Computed values

Compound & Symmetry & Method & Result & expt. \\
\hline
NiInO3 & Pnma & r2SCAN meta-GGA & mass density 7.32 g cm⁻³; energy above the convex hull of competing phases 48 meV per atom; E_coh per atom 4.53 eV per atom; N(EF) 0.13 per eV per atom & - \\
potassium chromite & P63/mmc & r²SCAN+rVV10 & mass density 4.34 g cm⁻³; energy above the convex hull of competing phases -71 meV per atom; E_coh per atom 4.80 eV per atom & - \\
Lu2V2O7 & C2/m & r2SCAN meta-GGA & mass density 6.16 g cm⁻³; energy above the convex hull of competing phases 45 meV per atom; E_coh per atom 6.66 eV per atom & - \\
ZrNi2Si3 & I4/mmm & DFT (PBEsol) & mass density 5.88 g cm⁻³; energy above the convex hull of competing phases -5 meV per atom; N(EF) 0.36 per eV per atom & - \\
LuVO3 perovskite & - & r²SCANh & mass density 8.37 g cm⁻³; energy above the convex hull of competing phases -25 meV per atom & - \\
Ag2GeS3 & Cmc21 & r2SCAN meta-GGA & mass density 4.76 g cm⁻³; energy above the convex hull of competing phases 0 meV per atom; E_coh per atom 3.38 eV per atom & density = 4.82 g/cm³ (orthorhombic, experimental) \\
CaTiAs2 & R-3m & r2SCAN meta-GGA & mass density 4.66 g cm⁻³; energy above the convex hull of competing phases -10 meV per atom; E_coh per atom 4.31 eV per atom; N(EF) 0.20 per eV per atom & - \\
Cs2NaInBr6 & Fm-3m & r²SCAN+rVV10 & mass density 4.35 g cm⁻³; E_coh per atom 3.07 eV per atom & - \\
tetragonal dimanganese antimonide & - & r2SCAN meta-GGA & mass density 6.80 g cm⁻³; energy above the convex hull of competing phases -2 meV per atom; E_coh per atom 3.17 eV per atom; N(EF) 0.53 per eV per atom & density = 7 g/cm³ (tetragonal, 298 K) \\
LaTiSbO6 & P312 & r2SCAN meta-GGA & mass density 5.48 g cm⁻³; energy above the convex hull of competing phases 8 meV per atom; E_coh per atom 5.98 eV per atom & - \\
Ti6MoRh5 & Cmmm & r2SCAN meta-GGA & mass density 8.39 g cm⁻³; energy above the convex hull of competing phases 8 meV per atom; E_coh per atom 5.83 eV per atom; N(EF) 0.90 per eV per atom & - \\
Ti5Sb3 & P63/mcm & r²SCAN+rVV10 & mass density 6.68 g cm⁻³; energy above the convex hull of competing phases 16 meV per atom; E_coh per atom 4.69 eV per atom; N(EF) 0.68 per eV per atom & - \\
BaC2O2N4·3H2O & P21/c & r²SCAN+rVV10 & mass density 2.71 g cm⁻³; energy above the convex hull of competing phases 157 meV per atom; E_coh per atom 4.60 eV per atom & - \\
CuCd2InS4 & I-4 & r²SCAN+rVV10 & mass density 4.82 g cm⁻³; energy above the convex hull of competing phases 6 meV per atom; E_coh per atom 3.42 eV per atom & - \\
ZrMoN & P4/nmm & OFR2 & mass density 8.36 g cm⁻³; N(EF) 0.41 per eV per atom & - \\
Mn4Ta2O9 & P-3c1 & r²SCAN+U & mass density 6.84 g cm⁻³; energy above the convex hull of competing phases -21 meV per atom & density = 6.81 g/cm³ (hexagonal, Mn4Nb2O9 type, X-ray density) \\